Relaxed structures from a DFT study of these cases:
- a C dangling bond (backed by three C, a C on a Si site of the top layer) with Sb in place of the C near the interface of SiO2 on the polar faces of 4H-SiC (model 4)
- a C dangling bond (backed by three C, a C on a Si site of the top layer) near the interface of SiO2 on the polar faces of 4H-SiC (model 4)

They can include metastable forms and reference structures, such as a clean host or a free molecule. Learned potentials proposed many of the starting structures, and made any amorphous part.

A periodic cell (C91H7O62SbSi118, charge +1, net moment 1 μB), relaxed in r2SCAN:
279
Lattice="11.0972 0 0 -0.4268 11.089 0 -0.2095 -0.4619 25.8273" pbc="T T T"
C 10.213 9.211 0.549
C 8.883 4.118 0.639
C 1.645 0.39 0.703
C 9.737 1.121 0.711
C 6.711 1.915 0.681
C 0.761 3.326 0.705
C 7.176 9.959 0.674
C 4.18 10.664 0.735
C 3.767 2.572 0.822
C 5.92 4.711 0.8
C 2.946 5.53 0.772
C -0.045 6.275 0.755
C 8.044 7.029 0.783
C 5.069 7.733 0.819
C 2.184 8.558 0.755
Si 6.313 0.152 1.248
Si 8.919 10.458 1.25
Si 0.35 1.606 1.336
Si 8.448 2.371 1.29
Si 2.475 3.814 1.348
Si 10.591 4.565 1.334
Si 1.677 6.786 1.296
Si 9.768 7.519 1.301
Si 0.801 9.747 1.303
Si 3.346 0.84 1.368
Si 7.627 5.303 1.364
Si 4.642 6.005 1.356
Si 6.768 8.237 1.375
Si 5.442 3.053 1.509
Si 3.841 8.972 1.508
C 6.35 0.126 3.19
C 0.364 1.596 3.229
C 8.47 2.346 3.206
C 10.603 4.554 3.231
C 1.663 6.788 3.213
C 9.765 7.521 3.21
C 0.796 9.723 3.208
C 8.912 10.459 3.176
C 3.356 0.844 3.26
C 5.476 3.057 3.344
C 2.49 3.81 3.251
C 7.623 5.291 3.256
C 4.656 6.014 3.259
C 6.776 8.254 3.259
C 3.811 8.985 3.342
Si 9.751 1.101 3.834
Si -0.052 6.287 3.841
Si 10.185 9.235 3.842
Si 7.204 9.983 3.841
Si 1.644 0.36 3.862
Si 6.781 1.829 3.881
Si 3.76 2.57 3.908
Si 0.784 3.32 3.865
Si 8.904 4.057 3.867
Si 5.925 4.793 3.907
Si 2.934 5.537 3.861
Si 8.063 7.02 3.866
Si 5.087 7.739 3.909
Si 2.078 8.495 3.877
Si 4.231 10.725 3.891
C 9.75 1.102 5.736
C -0.058 6.282 5.735
C 10.182 9.242 5.735
C 7.199 9.984 5.741
C 1.646 0.365 5.752
C 6.777 1.835 5.772
C 3.774 2.576 5.784
C 0.786 3.318 5.753
C 8.903 4.054 5.756
C 5.923 4.796 5.783
C 2.93 5.54 5.75
C 8.054 7.018 5.754
C 5.073 7.752 5.781
C 2.071 8.501 5.759
C 4.223 10.725 5.774
Si 8.055 0.607 6.4
Si 5.069 1.351 6.419
Si 2.068 2.093 6.401
Si 10.181 2.821 6.393
Si 7.205 3.56 6.408
Si 4.209 4.302 6.397
Si 1.219 5.044 6.374
Si 9.334 5.78 6.379
Si 6.348 6.52 6.404
Si 3.358 7.263 6.389
Si 0.363 8.006 6.379
Si 8.476 8.748 6.375
Si 5.5 9.485 6.402
Si 2.509 10.227 6.389
Si 10.607 10.965 6.377
C -0.061 -0.115 8.27
C 8.05 0.61 8.298
C 5.067 1.349 8.319
C 2.072 2.105 8.292
C 10.18 2.822 8.297
C 7.203 3.562 8.305
C 4.211 4.298 8.283
C 1.218 5.045 8.26
C 9.325 5.781 8.27
C 6.333 6.521 8.287
C 3.354 7.263 8.276
C 0.36 8.009 8.271
C 8.469 8.749 8.268
C 5.496 9.486 8.301
C 2.509 10.231 8.28
Si 1.651 0.381 8.897
Si 9.75 1.097 8.935
Si 6.776 1.842 8.948
Si 3.781 2.583 8.938
Si 0.785 3.336 8.921
Si 8.91 4.062 8.931
Si 5.912 4.793 8.916
Si 2.926 5.53 8.889
Si -0.064 6.273 8.883
Si 8.038 7.019 8.885
Si 5.056 7.761 8.917
Si 2.076 8.503 8.89
Si 10.173 9.254 8.886
Si 7.203 9.98 8.934
Si 4.211 10.71 8.944
C 8.033 7.019 10.75
C 1.659 0.389 10.766
C 9.748 1.09 10.838
C 6.783 1.839 10.843
C 3.788 2.575 10.838
C 0.781 3.342 10.816
C 8.914 4.067 10.833
C 5.909 4.786 10.796
C 2.93 5.516 10.755
C -0.06 6.272 10.755
C 5.054 7.758 10.808
C 2.076 8.499 10.764
C 10.176 9.257 10.76
C 7.206 9.979 10.835
C 4.214 10.697 10.848
Si 9.751 7.52 11.325
Si 0.364 1.607 11.416
Si 7.61 5.301 11.414
Si 4.619 6.024 11.401
Si 1.653 6.762 11.354
Si 6.769 8.254 11.431
Si 0.795 9.752 11.356
Si 6.35 0.118 11.49
Si 3.358 0.854 11.47
Si 8.491 2.346 11.491
Si 5.492 3.066 11.482
Si 2.497 3.805 11.453
Si 10.61 4.591 11.495
Si 3.756 8.964 11.482
Si 8.908 10.447 11.514
C 9.742 7.521 13.138
C 1.664 6.752 13.19
C 0.791 9.769 13.194
C 0.364 1.61 13.271
C 2.429 3.854 13.332
C 7.6 5.325 13.29
C 4.6 6.009 13.27
C 6.776 8.246 13.321
C 6.348 0.12 13.392
C 3.342 0.751 13.358
C 8.528 2.357 13.407
C 5.592 3.085 13.372
C 3.739 8.909 13.446
C 10.594 4.637 13.496
C 8.914 10.414 13.537
Si 8.113 7.036 13.827
Si 1.616 0.343 13.876
Si 5.899 4.829 13.901
Si 2.887 5.554 13.886
Si -0.017 6.495 13.941
Si 5.094 7.681 13.934
Si 1.877 8.44 13.941
Si 10.325 9.092 13.948
Si 9.8 1.098 14.001
Si 6.842 1.851 14.019
Si 0.762 3.326 13.969
Si 8.852 4.133 14.026
Si 4.199 10.64 13.977
Si 7.139 9.935 14.073
Sb 3.783 2.567 14.486
C 0.359 8.019 15.169
O 8.442 6.994 15.438
O 1.459 0.435 15.523
O 5.691 4.934 15.529
O 2.824 5.522 15.52
O 10.032 1.188 15.638
O 6.989 1.902 15.649
O 0.814 3.029 15.609
O 8.589 4.362 15.649
O 5.371 7.514 15.552
O 4.248 10.582 15.618
O 6.783 9.858 15.702
Si 0.435 1.536 16.187
H 0.35 8.068 16.251
Si 8.463 5.76 16.501
Si 5.623 6.23 16.53
Si 5.46 10.182 16.631
Si 2.908 5.532 17.137
Si 6.747 1.837 17.247
O 7.059 6.049 17.315
O 9.801 5.745 17.391
O 4.322 6.287 17.497
O 6.217 0.359 17.565
O 5.57 2.888 17.574
O 1.453 6.123 17.554
O 0.556 1.468 17.769
O 4.902 9.164 17.782
O 3.214 4.12 17.871
O 8.037 1.988 18.226
Si -0.021 6.221 18.247
Si 4.485 3.438 18.636
O -0.364 7.774 18.582
Si 0.242 0.885 19.241
O 10.497 10.394 19.151
Si 4.585 9.613 19.325
O 3.928 -0.278 19.439
O 3.769 2.274 19.449
O 0.047 5.245 19.556
Si -0.018 8.962 19.626
O 5.387 4.324 19.673
O 10.131 1.795 19.835
Si 8.511 1.972 19.794
O 1.585 9.007 19.758
O 5.952 10.028 20.02
O 1.599 0.949 20.119
Si 3.218 0.968 20.174
O 2.255 6.47 20.239
O 4.034 8.366 20.207
O 7.921 3.386 20.373
Si 2.53 8.024 20.63
O 7.974 0.768 20.752
Si 6.439 3.893 20.845
Si 1.087 5.455 20.761
O 8.248 9.27 20.934
O 10.581 8.497 21.099
Si 7.072 10.353 21.093
O 1.814 4.153 21.402
O 5.812 2.597 21.577
O 3.66 1.08 21.741
O 8.579 6.747 21.72
Si 9.153 8.258 21.795
O 6.542 5.139 21.869
O 0.394 6.175 22.038
O 2.143 8.216 22.21
Si 4.58 2.162 22.504
O 6.56 10.079 22.612
Si 7.489 6.105 22.74
O 3.799 3.512 22.943
Si 2.455 4.372 22.895
Si 1.391 7.022 23.03
O 2.618 5.952 23.302
O 6.637 7.376 23.372
O 9.182 8.559 23.404
Si 6.251 8.943 23.727
O 5.207 1.54 23.875
O 8.235 5.177 23.888
O 4.644 9.029 23.95
O 7.658 2.547 24.045
O 2.971 -0.342 24.137
O 0.989 1.43 24.103
O 10.126 3.264 24.088
O 1.488 3.922 24.086
O -0.019 10.057 24.07
O 0.333 7.464 24.179
Si 10.374 8.676 24.505
Si 8.654 3.734 24.567
Si 1.472 0.004 24.67
Si 0.476 2.848 24.681
Si 6.272 2.274 24.849
Si 3.468 9.627 24.866
O 7.041 9.461 25.053
O 5.742 3.836 25.214
O 2.453 8.33 25.198
H 9.535 0.669 25.438
H 2.772 5.078 25.509
H -0.258 5.796 25.487
H 7.796 6.566 25.519
H 3.624 2.122 25.555
H 4.801 7.277 25.554

A periodic cell (C91H7O62SbSi118), relaxed in HSE06:
279
Lattice="11.0972 0 0 -0.4268 11.089 0 -0.2095 -0.4619 25.8273" pbc="T T T"
C 10.214 9.209 0.567
C 1.643 0.39 0.732
C 9.736 1.121 0.734
C 6.707 1.915 0.701
C 0.76 3.327 0.728
C 8.882 4.12 0.662
C 7.173 9.958 0.683
C 3.767 2.571 0.849
C 5.92 4.711 0.821
C 2.943 5.531 0.797
C -0.043 6.279 0.78
C 8.044 7.027 0.808
C 5.068 7.733 0.845
C 2.184 8.561 0.777
C 4.178 10.662 0.763
Si 6.315 0.148 1.269
Si 8.447 2.37 1.311
Si 1.681 6.788 1.325
Si 9.768 7.518 1.325
Si 0.803 9.742 1.327
Si 8.917 10.454 1.267
Si 3.347 0.838 1.396
Si 0.348 1.605 1.361
Si 2.477 3.814 1.374
Si 10.592 4.568 1.357
Si 7.624 5.301 1.392
Si 4.644 6.001 1.379
Si 6.769 8.237 1.397
Si 5.443 3.054 1.534
Si 3.84 8.968 1.535
C 6.35 0.126 3.205
C 0.363 1.597 3.248
C 8.469 2.347 3.222
C 10.602 4.555 3.249
C 1.663 6.789 3.235
C 9.764 7.522 3.229
C 0.795 9.723 3.228
C 8.911 10.458 3.189
C 3.354 0.844 3.281
C 2.489 3.81 3.271
C 7.623 5.291 3.278
C 4.656 6.014 3.278
C 6.776 8.255 3.278
C 5.476 3.057 3.366
C 3.809 8.985 3.366
Si 9.748 1.101 3.847
Si 1.641 0.361 3.877
Si 6.779 1.83 3.896
Si 3.758 2.571 3.924
Si 0.782 3.322 3.881
Si 8.903 4.058 3.883
Si 5.924 4.795 3.924
Si 2.932 5.539 3.877
Si -0.053 6.289 3.856
Si 8.061 7.022 3.881
Si 5.085 7.74 3.924
Si 2.075 8.497 3.895
Si 10.183 9.237 3.857
Si 7.202 9.984 3.855
Si 4.23 10.726 3.906
C 9.75 1.101 5.745
C -0.058 6.281 5.747
C 10.182 9.242 5.746
C 1.646 0.365 5.764
C 6.778 1.834 5.784
C 3.775 2.575 5.796
C 0.786 3.317 5.765
C 8.904 4.052 5.768
C 5.923 4.795 5.796
C 2.93 5.539 5.762
C 8.054 7.017 5.766
C 5.074 7.751 5.794
C 2.071 8.5 5.773
C 7.199 9.984 5.751
C 4.224 10.724 5.786
Si 8.054 0.607 6.407
Si 5.068 1.351 6.428
Si 2.067 2.093 6.408
Si 10.18 2.821 6.4
Si 7.204 3.56 6.416
Si 4.208 4.302 6.405
Si 1.219 5.045 6.381
Si 9.333 5.78 6.386
Si 6.347 6.52 6.412
Si 3.357 7.263 6.397
Si 0.362 8.007 6.386
Si 8.475 8.748 6.382
Si 5.5 9.485 6.409
Si 2.508 10.228 6.397
Si 10.606 10.966 6.384
C -0.06 -0.116 8.274
C 8.052 0.608 8.302
C 5.069 1.348 8.324
C 2.074 2.103 8.296
C 10.181 2.819 8.301
C 7.205 3.56 8.31
C 4.212 4.296 8.287
C 1.219 5.043 8.264
C 9.326 5.779 8.274
C 6.334 6.519 8.291
C 3.356 7.261 8.28
C 0.361 8.008 8.276
C 8.47 8.748 8.271
C 5.498 9.485 8.306
C 2.51 10.23 8.284
Si 1.654 0.379 8.894
Si 9.752 1.093 8.935
Si 6.779 1.839 8.947
Si 3.784 2.58 8.936
Si 0.788 3.333 8.92
Si 8.913 4.058 8.93
Si 5.915 4.789 8.914
Si 2.93 5.526 8.885
Si -0.061 6.269 8.879
Si 8.04 7.016 8.882
Si 5.059 7.758 8.916
Si 2.079 8.5 8.887
Si 10.175 9.252 8.883
Si 7.205 9.977 8.933
Si 4.214 10.707 8.943
C -0.059 6.271 10.749
C 8.033 7.017 10.745
C 1.659 0.389 10.761
C 9.748 1.088 10.837
C 6.784 1.838 10.841
C 3.789 2.574 10.833
C 0.781 3.341 10.813
C 8.916 4.065 10.831
C 5.91 4.785 10.793
C 2.93 5.515 10.75
C 5.055 7.757 10.806
C 2.077 8.498 10.759
C 10.177 9.257 10.755
C 7.207 9.979 10.833
C 4.215 10.695 10.845
Si 1.657 6.758 11.339
Si 9.754 7.517 11.309
Si 0.797 9.75 11.342
Si 0.367 1.604 11.404
Si 2.5 3.802 11.441
Si 7.614 5.298 11.402
Si 4.622 6.021 11.389
Si 6.772 8.252 11.42
Si 6.352 0.115 11.481
Si 3.362 0.851 11.457
Si 8.493 2.343 11.482
Si 5.495 3.062 11.471
Si 10.613 4.589 11.486
Si 3.758 8.961 11.472
Si 8.91 10.443 11.507
C 9.742 7.521 13.12
C 1.666 6.75 13.175
C 0.792 9.771 13.178
C 3.345 0.751 13.345
C 0.365 1.61 13.26
C 2.431 3.85 13.321
C 7.602 5.325 13.279
C 4.6 6.007 13.258
C 6.776 8.245 13.31
C 6.349 0.119 13.384
C 8.531 2.357 13.4
C 5.592 3.082 13.361
C 3.735 8.905 13.435
C 10.597 4.64 13.484
C 8.917 10.409 13.528
Si 8.114 7.037 13.805
Si 1.617 0.346 13.856
Si 0.761 3.326 13.95
Si 5.898 4.83 13.878
Si 2.886 5.553 13.865
Si -0.018 6.498 13.914
Si 5.091 7.681 13.912
Si 1.873 8.44 13.915
Si 10.324 9.093 13.923
Si 9.802 1.096 13.98
Si 6.842 1.852 14.003
Si 8.856 4.137 14.007
Si 4.197 10.637 13.957
Si 7.137 9.935 14.056
Sb 3.783 2.567 14.451
C 0.358 8.02 15.14
O 8.451 6.999 15.416
O 1.465 0.436 15.505
O 5.697 4.935 15.508
O 2.824 5.515 15.503
O 5.37 7.515 15.532
O 10.037 1.18 15.618
O 6.989 1.904 15.638
O 0.814 3.025 15.59
O 8.603 4.373 15.633
O 4.244 10.573 15.6
O 6.777 9.857 15.688
Si 0.438 1.531 16.159
H 0.35 8.07 16.221
Si 8.471 5.77 16.475
Si 5.63 6.231 16.499
Si 5.453 10.179 16.609
Si 2.918 5.527 17.113
Si 6.746 1.829 17.23
O 7.064 6.057 17.286
O 9.802 5.76 17.381
O 6.207 0.356 17.544
O 1.463 6.112 17.544
O 4.329 6.285 17.469
O 5.579 2.884 17.572
O 0.549 1.461 17.745
O 4.894 9.177 17.777
O 3.231 4.126 17.864
O 8.026 1.965 18.224
Si -0.012 6.224 18.228
Si 4.497 3.441 18.626
O -0.342 7.777 18.568
O 10.511 10.392 19.138
Si 0.246 0.884 19.217
Si 4.583 9.62 19.319
O 3.777 2.282 19.441
O 3.933 -0.27 19.456
O 0.05 5.258 19.545
Si -0.016 8.961 19.618
O 5.401 4.321 19.666
O 10.125 1.775 19.818
Si 8.505 1.953 19.786
O 1.583 9.006 19.767
O 5.95 10.019 20.025
O 1.603 0.963 20.095
Si 3.221 0.984 20.172
O 2.256 6.471 20.244
O 4.027 8.37 20.196
O 7.921 3.369 20.364
Si 2.53 8.024 20.631
O 7.968 0.758 20.755
Si 6.449 3.896 20.839
Si 1.079 5.466 20.758
O 8.239 9.27 20.953
O 10.566 8.503 21.083
Si 7.061 10.347 21.106
O 1.787 4.162 21.409
O 5.814 2.614 21.583
O 3.657 1.112 21.739
O 8.585 6.755 21.745
Si 9.154 8.267 21.808
O 6.564 5.146 21.854
O 0.384 6.192 22.025
O 2.145 8.21 22.209
Si 4.58 2.187 22.508
O 6.543 10.068 22.621
Si 7.49 6.107 22.753
O 3.793 3.538 22.923
Si 2.435 4.371 22.898
Si 1.379 7.026 23.026
O 2.589 5.948 23.306
O 6.632 7.376 23.377
O 9.197 8.574 23.412
Si 6.24 8.94 23.748
O 5.202 1.577 23.882
O 8.222 5.174 23.9
O 4.636 9.03 23.977
O 0.968 1.42 24.135
O 7.656 2.552 24.075
O 10.123 3.274 24.114
O 1.492 3.897 24.093
O -0.01 10.054 24.096
O 2.97 -0.342 24.17
O 0.331 7.466 24.178
Si 10.379 8.678 24.526
Si 8.65 3.738 24.596
Si 1.471 0.003 24.705
Si 0.47 2.844 24.709
Si 6.268 2.286 24.877
Si 3.462 9.624 24.902
O 7.031 9.444 25.071
O 5.743 3.84 25.248
O 2.447 8.334 25.234
H 9.536 0.672 25.463
H 2.765 5.076 25.534
H -0.252 5.804 25.513
H 7.796 6.558 25.546
H 3.627 2.119 25.584
H 4.797 7.281 25.581

A periodic cell (C91H7O62SbSi118, charge +1, net moment 1 μB), relaxed in HSE06:
279
Lattice="11.0972 0 0 -0.4268 11.089 0 -0.2095 -0.4619 25.8273" pbc="T T T"
C 10.213 9.211 0.566
C 1.642 0.392 0.731
C 9.735 1.123 0.733
C 6.707 1.917 0.7
C 0.759 3.329 0.727
C 8.881 4.123 0.659
C 7.172 9.96 0.679
C 3.766 2.573 0.848
C 5.919 4.713 0.819
C 2.943 5.533 0.796
C -0.043 6.28 0.779
C 8.044 7.029 0.806
C 5.067 7.735 0.844
C 2.182 8.563 0.776
C 4.177 10.664 0.762
Si 6.315 0.15 1.264
Si 8.447 2.373 1.306
Si 1.68 6.791 1.321
Si 9.768 7.519 1.322
Si 0.802 9.745 1.323
Si 8.916 10.456 1.261
Si 3.346 0.84 1.391
Si 0.348 1.607 1.357
Si 2.476 3.816 1.369
Si 10.591 4.569 1.353
Si 7.624 5.303 1.387
Si 4.643 6.003 1.375
Si 6.768 8.238 1.392
Si 5.443 3.055 1.531
Si 3.84 8.971 1.531
C 6.35 0.128 3.203
C 0.362 1.598 3.247
C 8.469 2.349 3.221
C 10.602 4.557 3.248
C 1.663 6.791 3.234
C 9.764 7.524 3.229
C 0.794 9.725 3.227
C 8.91 10.46 3.188
C 3.354 0.846 3.281
C 2.489 3.812 3.27
C 7.623 5.293 3.276
C 4.656 6.016 3.277
C 6.775 8.257 3.276
C 5.476 3.059 3.365
C 3.809 8.986 3.365
Si 9.748 1.103 3.841
Si 7.202 9.986 3.849
Si 1.641 0.363 3.872
Si 6.779 1.832 3.89
Si 3.758 2.573 3.918
Si 0.782 3.324 3.875
Si 8.903 4.061 3.877
Si 5.924 4.797 3.918
Si 2.932 5.541 3.871
Si -0.053 6.291 3.851
Si 8.061 7.024 3.875
Si 5.086 7.742 3.918
Si 2.075 8.499 3.889
Si 10.183 9.239 3.851
Si 4.23 10.728 3.9
C 9.75 1.103 5.745
C -0.058 6.283 5.746
C 10.182 9.243 5.746
C 1.646 0.367 5.764
C 6.778 1.836 5.783
C 3.775 2.577 5.797
C 0.786 3.319 5.764
C 8.905 4.055 5.767
C 5.924 4.797 5.796
C 2.931 5.541 5.762
C 8.055 7.019 5.765
C 5.075 7.754 5.793
C 2.071 8.503 5.772
C 7.2 9.985 5.75
C 4.224 10.726 5.785
Si 8.055 0.609 6.4
Si 5.069 1.353 6.419
Si 2.067 2.095 6.4
Si 10.18 2.823 6.392
Si 7.205 3.562 6.408
Si 4.209 4.305 6.397
Si 1.218 5.047 6.373
Si 9.333 5.783 6.38
Si 6.348 6.522 6.405
Si 3.357 7.266 6.389
Si 0.362 8.009 6.38
Si 8.475 8.75 6.376
Si 5.5 9.487 6.402
Si 2.509 10.229 6.389
Si 10.606 10.967 6.377
C -0.059 -0.115 8.274
C 8.054 0.609 8.302
C 5.071 1.349 8.325
C 2.074 2.105 8.297
C 10.181 2.821 8.301
C 7.206 3.562 8.309
C 4.213 4.299 8.287
C 1.22 5.046 8.263
C 9.327 5.781 8.274
C 6.335 6.522 8.291
C 3.357 7.265 8.279
C 0.362 8.01 8.276
C 8.471 8.75 8.271
C 5.499 9.486 8.306
C 2.511 10.232 8.284
Si 1.653 0.379 8.883
Si 9.754 1.095 8.928
Si 6.783 1.84 8.935
Si 3.786 2.583 8.919
Si 0.786 3.336 8.907
Si 8.915 4.061 8.923
Si 5.918 4.793 8.902
Si 2.929 5.532 8.873
Si -0.061 6.272 8.874
Si 8.042 7.018 8.876
Si 5.06 7.761 8.909
Si 2.079 8.502 8.88
Si 10.176 9.253 8.877
Si 7.208 9.978 8.927
Si 4.215 10.706 8.931
C 2.932 5.522 10.748
C 8.035 7.02 10.744
C 1.658 0.388 10.761
C 9.751 1.089 10.837
C 6.79 1.838 10.842
C 3.791 2.577 10.838
C 0.779 3.343 10.812
C 8.917 4.067 10.832
C 5.914 4.79 10.793
C -0.058 6.273 10.75
C 5.057 7.76 10.806
C 2.079 8.501 10.76
C 10.177 9.259 10.755
C 7.209 9.98 10.833
C 4.218 10.694 10.848
Si 1.654 6.764 11.336
Si 9.755 7.52 11.307
Si 0.795 9.747 11.339
Si 3.36 0.842 11.42
Si 0.366 1.605 11.4
Si 5.509 3.069 11.432
Si 2.494 3.815 11.4
Si 7.62 5.304 11.399
Si 4.624 6.026 11.384
Si 6.775 8.252 11.417
Si 6.358 0.114 11.477
Si 8.501 2.346 11.479
Si 10.611 4.594 11.483
Si 3.759 8.958 11.471
Si 8.912 10.444 11.504
C 9.745 7.522 13.121
C 1.665 6.756 13.176
C 0.792 9.769 13.178
C 0.37 1.612 13.261
C 2.406 3.88 13.309
C 7.606 5.327 13.279
C 4.602 6.007 13.257
C 6.779 8.244 13.309
C 6.353 0.119 13.384
C 3.339 0.718 13.35
C 8.539 2.359 13.4
C 5.631 3.093 13.364
C 3.737 8.904 13.444
C 10.597 4.643 13.491
C 8.92 10.411 13.532
Si 8.118 7.04 13.811
Si 1.592 0.333 13.867
Si 5.912 4.857 13.89
Si 2.889 5.584 13.875
Si -0.019 6.503 13.922
Si 5.098 7.682 13.916
Si 1.871 8.443 13.924
Si 10.322 9.091 13.928
Si 9.806 1.096 13.986
Si 6.872 1.832 14.016
Si 0.739 3.325 13.961
Si 8.856 4.14 14.013
Si 4.221 10.619 13.975
Si 7.144 9.928 14.06
Sb 3.783 2.578 14.201
C 0.359 8.023 15.146
O 8.452 6.994 15.42
O 1.476 0.437 15.512
O 5.681 4.924 15.513
O 2.828 5.493 15.503
O 5.372 7.503 15.532
O 10.05 1.195 15.62
O 6.992 1.893 15.642
O 0.856 3.015 15.592
O 8.594 4.37 15.633
O 4.259 10.603 15.613
O 6.774 9.842 15.684
Si 0.447 1.53 16.177
H 0.348 8.072 16.227
Si 8.47 5.766 16.484
Si 5.623 6.225 16.511
Si 5.465 10.172 16.626
Si 2.91 5.519 17.122
Si 6.747 1.823 17.24
O 7.059 6.049 17.285
O 9.803 5.749 17.379
O 5.523 2.832 17.526
O 1.453 6.098 17.535
O 4.318 6.282 17.471
O 6.256 0.336 17.557
O 0.559 1.461 17.756
O 3.232 4.106 17.838
O 4.884 9.172 17.776
O 8.015 2.009 18.231
Si -0.017 6.217 18.237
Si 4.489 3.417 18.62
O -0.343 7.772 18.557
O 10.508 10.385 19.128
Si 0.244 0.874 19.23
Si 4.581 9.608 19.328
O 3.754 2.279 19.445
O 3.941 -0.27 19.457
O 0.044 5.249 19.548
O 5.426 4.293 19.627
Si -0.018 8.954 19.615
O 10.12 1.768 19.814
Si 8.503 1.961 19.797
O 1.581 9.004 19.759
O 5.956 9.992 20.02
O 1.599 0.945 20.106
Si 3.217 0.974 20.183
O 2.241 6.466 20.235
O 4.019 8.358 20.194
O 7.933 3.375 20.385
Si 2.52 8.017 20.63
O 7.949 0.758 20.74
Si 6.451 3.895 20.837
Si 1.072 5.459 20.765
O 8.252 9.284 20.953
O 10.565 8.488 21.075
Si 7.06 10.343 21.104
O 1.785 4.157 21.409
O 5.806 2.613 21.571
O 3.659 1.105 21.744
O 8.571 6.758 21.734
O 6.546 5.154 21.84
Si 9.152 8.264 21.806
O 0.378 6.186 22.03
O 2.136 8.205 22.205
Si 4.581 2.186 22.509
O 6.539 10.068 22.616
Si 7.478 6.109 22.745
O 3.796 3.538 22.919
Si 2.437 4.369 22.899
Si 1.375 7.021 23.028
O 2.589 5.946 23.303
O 6.624 7.378 23.373
O 9.198 8.566 23.409
Si 6.236 8.941 23.745
O 5.206 1.577 23.881
O 8.21 5.173 23.89
O 4.632 9.034 23.974
O 0.957 1.419 24.133
O 7.657 2.551 24.072
O 10.124 3.286 24.111
O 1.499 3.893 24.096
O -0.01 10.051 24.094
O 2.967 -0.338 24.169
O 0.331 7.462 24.182
Si 10.378 8.676 24.524
Si 8.648 3.742 24.59
Si 1.467 0.004 24.701
Si 0.467 2.845 24.706
Si 6.27 2.287 24.875
Si 3.459 9.627 24.899
O 7.029 9.444 25.068
O 5.744 3.84 25.247
O 2.447 8.337 25.233
H 9.536 0.675 25.461
H 2.764 5.079 25.533
H -0.252 5.807 25.513
H 7.796 6.56 25.543
H 3.626 2.12 25.583
H 4.795 7.283 25.579
